Calculated properties

PBEsol gives tetragonal TiRh2Al (P4/mmm) a volume of 14.0 Å³/atom.